DFT results

crystal & space group & case & theory & remark & result \\
\hline
La3Bi2Te & Immm & (010) surface, 9.8 Å film & PBEsol & doubtful & near-Fermi-level density of states (DOS, window half-width ≈ 0.2 eV) 0.355 states/eV per atom \\
BaLaPd$_2$P$_2$ & P-3m1, No. 164 & (11-20) slab, 4.2 Å film & HSE06 & doubtful & near-Fermi-level density of states (DOS, window half-width ≈ 0.2 eV) 0.536 states/eV per atom \\
LaScP & I4/mmm, No. 139 & (100) slab, 8.3 Å film & PBEsol & - & near-Fermi-level density of states (DOS, window half-width ≈ 0.2 eV) 1.278 states/eV per atom \\
FeCoNi$_2$ & P-3m1, No. 164 & (10-10) slab, 6.4 Å film & HSE06 & - & near-Fermi-level density of states (DOS, window half-width ≈ 0.2 eV) 0.297 states/eV per atom; spin polarisation of the electronic states near the Fermi level -27.56 %; largest on-site spin moment 3.272 μB \\
ordered Zr$_{0.5}$Ti$_{0.5}$Si$_2$ & P-1, No. 2 & (010) slab, 5.0 Å film & HSE06 & - & near-Fermi-level density of states (DOS, window half-width ≈ 0.2 eV) 0.216 states/eV per atom \\
TiRu$_2$Ge & - & (110)-oriented film, about 8 Å thick, with Sn for the outermost Ge & WC & - & near-Fermi-level density of states (DOS, window half-width ≈ 0.2 eV) 0.585 states/eV per atom \\
NbSn$_3$S$_8$ & P2/m, No. 10 & 2D slab, 2 layers & HSEsol & doubtful: the cells may differ in a second way, such as a distortion that only some of them made, so their differences needn't come from the stated change & near-Fermi-level density of states (DOS, window half-width ≈ 0.2 eV) 0.134 states/eV per atom \\
HfPdNiAl & P-6m2, No. 187 & (11-20) slab, 4.1 Å film & HISS & - & near-Fermi-level density of states (DOS, window half-width ≈ 0.2 eV) 0.563 states/eV per atom \\
Hf$_2$TaSe$_6$ & R-3, No. 148 & - & v2-sregTM & - & near-Fermi-level density of states (DOS, window half-width ≈ 0.2 eV) 0.418 states/eV per atom \\
Mg$_5$TiIr$_6$ & - & (001)-oriented film, about 13 Å thick ({110} on the underlying cubic axes), with Cd for the outermost Mg & SOGGA & - & near-Fermi-level density of states (DOS, window half-width ≈ 0.2 eV) 0.531 states/eV per atom \\
CaY$_2$Cu$_6$ & P6/mmm, No. 191 & - & SG4 & - & near-Fermi-level density of states (DOS, window half-width ≈ 0.2 eV) 0.548 states/eV per atom \\
Pd4AuIn & C2/m & (010) surface, 5.9 Å film & MVS & - & near-Fermi-level density of states (DOS, window half-width ≈ 0.2 eV) 0.629 states/eV per atom \\
ordered Hf$_{0.5}$Ti$_{0.5}$VO$_4$ & - & (100)-oriented film, about 10 Å thick (on the ordered crystal's own axes), with S for the outermost O & r2SCAN & - & near-Fermi-level density of states (DOS, window half-width ≈ 0.2 eV) 0.285 states/eV per atom; spin polarisation of the electronic states near the Fermi level 86.87 %; largest on-site spin moment 1.377 μB \\
BaLaAu$_4$ & - & (11-20)-oriented film, about 7 Å thick (on the ordered crystal's own axes) & PBEsol & doubtful & near-Fermi-level density of states (DOS, window half-width ≈ 0.2 eV) 0.519 states/eV per atom \\
ordered Zr$_{0.75}$Ti$_{0.25}$N & I4/mmm, No. 139 & (100) slab, 11.2 Å film & optB88-vdW & - & near-Fermi-level density of states (DOS, window half-width ≈ 0.2 eV) 0.391 states/eV per atom \\
SrNi$_4$P$_2$ & P4$_2$/mnm, No. 136 & (001) slab, 5.2 Å film & HSE06 & doubtful & near-Fermi-level density of states (DOS, window half-width ≈ 0.2 eV) 0.357 states/eV per atom \\